{"formula": "amorphous SiO2 with 4.1 OH per nm²", "case": "etch step (*O)3SiF + HF(g) + NH3(g) → (*O)2SiF2 + *OH + NH3(g) (HF breaking the Si-O back bond, with NH3 as the proton's relay), at a site where one Si atom starts bonded to F at 1.59, O at 1.60, O at 1.63, O at 1.63 Å, 1.45 nm² cell", "xc": "RPBE//r²SCAN+rVV10", "remark": "not checked against measurements; one patch of a glass that a learned potential made; one site of one small amorphous model; the reference surface relaxed to a lower form; the surface is metastable, as it has a lower form", "reaction energy at infinite separation of both reactants and products [eV]": -0.51, "best-site net reaction energy including product desorption, relative to the separated reactants [eV]": -1.30, "reaction energy with products still adsorbed, relative to the separated reactants [eV]": -0.91}
{"formula": "reaction Si2H6* → SiH3SiH2* + H* on Si-terminated IrSi(011) (axes b < a < c) precovered with 4.4 PF3 per nm²", "case": "surface cell area 1.57 nm²", "xc": "RPBE//rev-vdW-DF2", "remark": "not checked against measurements; the surface itself rearranges; a bond is so stretched that an adsorbate may be little more than its pieces", "energy change of the surface reaction, each species adsorbed on its own [eV]": 0.85}